Computed values

With r2SCAN meta-GGA, we obtain for the complex formed by a titanium atom occupying a silicon lattice site and a hydrogen interstitial defect (Ti_Si–H_i) in β-N4Si3 (space group P6_3/m) an E_b for Ti_Si^{×} + H_i^{•} -> (Ti_Si–H_i)^{•} (> 0 is attractive) of 0.08 eV, an E_b for Ti_Si′ + H_i^{•} -> (Ti_Si–H_i)^{×} (> 0 is attractive) of 0.90 eV, an E_b for Ti_Si^{×} + H_i′ -> (Ti_Si–H_i)′ (> 0 is attractive) of 0.96 eV and an E_b for Ti_Si′ + H_i′ -> (Ti_Si–H_i)′′ (> 0 is attractive) of -0.01 eV.

Calculations on the complex formed by a chlorine atom occupying an oxygen lattice site and a germanium atom occupying a zirconium lattice site (Cl_O–Ge_Zr) in monoclinic O2Zr with PBE0 yield an E_b for Cl_O^{•} + Ge_Zr^{×} -> (Cl_O–Ge_Zr)^{•} (> 0 is attractive) of 1.29 eV and an E_b for Cl_O^{•} + Ge_Zr′′ -> (Cl_O–Ge_Zr)′ (> 0 is attractive) of 1.06 eV.